DFT results

## CuCrSe2 (space group P63mc)
DFT (r2SCAN) results
calculated density: 5.94 g/cm³
cohesion energy: 3.69 eV per atom